We ran r²SCAN on Ca2Lu2Sn2O in I4/mmm and found that its electronic density of states N(E<sub>F</sub>) with SO coupling is 0.06 per eV per atom.